DFT results

Task: estimate the rev-vdW-DF2 result for CH3CCCCH2 adsorbed on Mo(110).
Answer: Bader net charge Q_ads -1.68 e, ΔΦ_ads at an area of 1.12 nm² per adsorbate -0.39 eV and largest harmonic frequency of the adsorbed species 3037 1/cm

Task: estimate the r2SCAN+rVV10 result for SiMe3F adsorbed on bare NiSi(010), in the setting Pnma, whose b is the shortest axis (coverage 0.89 per nm², intact) (remark: the thin slab distorts; the surface is metastable, as it has a lower form; at best metastable, as a reacted form is lower in r2SCAN+rVV10).
Answer: sum of the net atomic Bader charges over the adsorbate -0.04 e and adsorbate-induced work-function shift, Δφ -0.81 eV

Q: What does r2SCAN+rVV10 give for the β-Si₃N₄(0001) surface bearing 6.0 NH₂ and 6.0 NH per nm², with adsorbed HfI₄ (coverage 0.67 per nm², intact)?
A: The sum of the net atomic Bader charges over the adsorbate is -0.09 e and the ΔE_vac on adsorption is 1.50 eV.

Task: estimate the rev-vdW-DF2 result for CH₃CH₂CH₂CH₂ adsorbate on Al₃Ti(110), Al-terminated.
Answer: Bader net charge Q_ads -0.74 e, ΔΦ_ads at an area of 1.4 nm² per adsorbate -0.01 eV and largest harmonic frequency of the adsorbed species 2995 1/cm

Task: estimate the rev-vdW-DF2 result for Ti(N(CH3)2)2Cp adsorbed on Si-terminated C54-TiSi2(111).
Answer: Bader net charge Q_ads -0.39 e, ΔΦ_ads at an area of 1.82 nm² per adsorbate -1.00 eV and largest harmonic frequency of the adsorbed species 3156 1/cm

Q: What does rev-vdW-DF2 give for atomic Sc adsorbed on Sc/Si-terminated ScSi(010) (axes c < a < b) (remark: the program warned about an electronic state)?
A: The Bader net charge Q_ads is 0.19 e, the ΔΦ_ads at an area of 1.16 nm² per adsorbate is 0.12 eV and the largest harmonic frequency of the adsorbed species is 201 1/cm.

Q: What does r2SCAN+rVV10 give for EtOH adsorbed on a free monolayer of MoS2 (coverage 0.72 per nm², intact)?
A: The sum of the net atomic Bader charges over the adsorbate is 0.00 e and the ΔE_vac on adsorption is -0.08 eV.

Task: estimate the r2SCAN+rVV10 result for tricarbonyl(2,3-dimethylbutadiene)ruthenium adsorbed on Si(100)-(2×1), with one Cl on each dimer atom (coverage 0.85 per nm², intact).
Answer: sum of the net atomic Bader charges over the adsorbate -0.01 e and ΔE_vac on adsorption 0.03 eV

Q: What does r2SCAN+rVV10 give for PH₃ on the monoclinic HfO₂(1̄11) facet, hydroxylated with 2.3 terminal and 2.3 bridging OH per nm² and carrying 2.3 H₂O per nm² (coverage 0.76 per nm², intact)?
A: The sum of the net atomic Bader charges over the adsorbate is 0.07 e and the ΔE_vac on adsorption is -0.31 eV.

Q: What does rev-vdW-DF2 give for NCH₂CH₂N on Al/Ni-terminated NiAl(110)?
A: The Bader net charge Q_ads is -2.61 e, the ΔΦ_ads at an area of 0.94 nm² per adsorbate is -0.58 eV and the largest harmonic frequency of the adsorbed species is 2942 1/cm.

Task: estimate the r2SCAN+rVV10 result for N₂ adsorbed on bare α-quartz SiO₂(0001) with siloxane-bridge termination (coverage 0.70 per nm², intact).
Answer: sum of the net atomic Bader charges over the adsorbate 0.00 e and ΔE_vac on adsorption 0.01 eV

Q: What does rev-vdW-DF2 give for CHCH(C)O adsorbed on Rh(211)?
A: The Bader net charge Q_ads is -0.83 e, the ΔΦ_ads at an area of 1.07 nm² per adsorbate is -0.01 eV and the largest harmonic frequency of the adsorbed species is 2916 1/cm.

Task: estimate the rev-vdW-DF2 result for Al(N(CH3)3) adsorbed on Co(0001).
Answer: Bader net charge Q_ads 1.45 e, ΔΦ_ads at an area of 0.85 nm² per adsorbate -2.63 eV and largest harmonic frequency of the adsorbed species 3036 1/cm

Q: What does rev-vdW-DF2 give for CH₃C(C)C on Ru(0001)?
A: The Bader net charge Q_ads is -0.93 e, the ΔΦ_ads at an area of 1.02 nm² per adsorbate is -0.34 eV and the largest harmonic frequency of the adsorbed species is 3017 1/cm.

Q: What does r2SCAN+rVV10 give for ZnMe2 adsorbed on Si0.5Ge0.5(100)-(2×1), with one H on each dimer atom (coverage 0.82 per nm², intact) (remark: one random arrangement of the alloy; at best metastable, as a reacted form is lower in r2SCAN+rVV10)?
A: The sum of the net atomic Bader charges over the adsorbate is -0.02 e and the ΔE_vac on adsorption is 0.02 eV.

Task: estimate the rev-vdW-DF2 result for PF on Co/Si-terminated CoSi(100).
Answer: Bader net charge Q_ads -0.42 e, ΔΦ_ads at an area of 1.17 nm² per adsorbate 0.33 eV and largest harmonic frequency of the adsorbed species 682 1/cm

Q: What does r2SCAN+rVV10 give for SiMe3(OH) adsorbed on fluorinated α-Al2O3(0001), with 15.3 bridging F per nm² (coverage 0.73 per nm², intact)?
A: The sum of the net atomic Bader charges over the adsorbate is 0.02 e and the ΔE_vac on adsorption is -0.27 eV.

Q: What does r2SCAN+rVV10 give for Si(nPr)(OMe)3 adsorbed on bare RuO2(110) (coverage 0.85 per nm², intact) (remark: the slab's magnetism is unchecked; the slab's magnetism is probably much exaggerated)?
A: The sum of the net atomic Bader charges over the adsorbate is 0.20 e, the adsorbate-induced work-function shift, Δφ is -1.17 eV and the absolute Hirshfeld spin moment of the adsorbate is 0.02 Bohr magnetons.

Q: What does rev-vdW-DF2 give for cyclo[CH(Si)CHCHCHCH] adsorbed on δ-phase Ni₂Si(100) with Ni termination (axes b < a < c)?
A: The Bader net charge Q_ads is 0.07 e, the ΔΦ_ads at an area of 1.05 nm² per adsorbate is -0.72 eV and the largest harmonic frequency of the adsorbed species is 3099 1/cm.

Task: estimate the rev-vdW-DF2 result for CHCHCCHCHO adsorbed on Cu(111).
Answer: Bader net charge Q_ads -1.12 e, ΔΦ_ads at an area of 0.9 nm² per adsorbate -0.52 eV and largest harmonic frequency of the adsorbed species 2991 1/cm

Q: What does r2SCAN+rVV10 give for F adsorbed on a freestanding MoSe₂ monolayer (coverage 0.66 per nm²)?
A: The sum of the net atomic Bader charges over the adsorbate is -0.58 e, the ΔE_vac on adsorption is 0.33 eV and the absolute Hirshfeld spin moment of the adsorbate is 0.26 Bohr magnetons.

Q: What does rev-vdW-DF2 give for cyclo[CH2CH2CHCHCH] adsorbed on Mo/N-terminated β-Mo2N(001)?
A: The Bader net charge Q_ads is -0.83 e, the ΔΦ_ads at an area of 1.08 nm² per adsorbate is -0.54 eV and the largest harmonic frequency of the adsorbed species is 3041 1/cm.

Task: estimate the r2SCAN+rVV10 result for CF₄ over Ir(111) partly covered by a (2×2) O adlayer of one-quarter monolayer in fcc threefold hollows (coverage 0.98 per nm², intact).
Answer: sum of the net atomic Bader charges over the adsorbate -0.02 e and adsorbate-induced work-function shift, Δφ -0.14 eV

Task: estimate the rev-vdW-DF2 result for adsorbed SiCl₂SiCl₃ on tetragonal MoSi₂(112) (Si termination, 7.3 N/nm² preadsorbed) (1.24 nm² cell) (remark: the surface itself rearranges; the layer has a lower arrangement that the search missed; may include a further rebuilding of the surface).
Answer: Bader net charge Q_ads -0.19 e, ΔWF on adsorption 0.26 eV and largest harmonic frequency of the adsorbed species 571 1/cm

Q: What does r2SCAN+rVV10 give for W(CO)₆ on suspended monolayer hexagonal BN (coverage 0.74 per nm², intact)?
A: The sum of the net atomic Bader charges over the adsorbate is -0.02 e and the ΔE_vac on adsorption is 0.00 eV.

Task: estimate the r2SCAN+rVV10 result for SiMe3Cl adsorbed on Ge(100)-(2×1), with one H on each dimer atom (coverage 0.78 per nm², intact).
Answer: sum of the net atomic Bader charges over the adsorbate -0.02 e and ΔE_vac on adsorption -0.43 eV

Q: What does rev-vdW-DF2 give for CHNH on Al/Sc-terminated Al₃Sc(111)?
A: The Bader net charge Q_ads is -1.52 e, the ΔΦ_ads at an area of 1.16 nm² per adsorbate is -0.34 eV and the largest harmonic frequency of the adsorbed species is 3345 1/cm.

Task: estimate the r2SCAN+rVV10 result for EtSH adsorbed on fluorinated wurtzite ZnO(10-10), with 11.9 F per nm² (coverage 0.75 per nm², intact) (remark: the surface is metastable, as it has a lower form; a bond of the surface opens).
Answer: sum of the net atomic Bader charges over the adsorbate 0.23 e and ΔE_vac on adsorption -1.11 eV

Q: What does rev-vdW-DF2 give for Al(C₂H₅)₃ adsorbed on O-precovered (15.8 nm⁻²) Al-terminated RuAl(100) (1.07 nm² cell) (remark: the surface itself rearranges; an adsorbed state may be short-lived; it may split as it lands; may include a further rebuilding of the surface)?
A: The Bader net charge Q_ads is 0.07 e, the ΔWF on adsorption is -0.20 eV and the largest harmonic frequency of the adsorbed species is 3033 1/cm.

Task: estimate the r2SCAN+rVV10 result for Si₂H₆ adsorbed on a bare anatase TiO₂(101) slab (coverage 0.86 per nm², intact) (remark: at best metastable, as a reacted form is lower in r2SCAN+rVV10; some Bader basins are ill defined).
Answer: sum of the net atomic Bader charges over the adsorbate 0.06 e

Task: estimate the r2SCAN+rVV10 result for SiH₂Cl₂ adsorbate on the clean (111) surface of aluminum (coverage 0.91 per nm², intact) (remark: partly dissociated, with a bond stretched by over 18%; at best metastable, as a reacted form is lower in r2SCAN+rVV10; some Bader basins are ill defined).
Answer: sum of the net atomic Bader charges over the adsorbate -1.60 e

Q: What does rev-vdW-DF2 give for Si₂ adsorbed on θ-CuAl₂(001) with Al termination (remark: some starts fell apart, so it may be short-lived)?
A: The Bader net charge Q_ads is -2.00 e, the ΔΦ_ads at an area of 1.46 nm² per adsorbate is 0.33 eV and the largest harmonic frequency of the adsorbed species is 315 1/cm.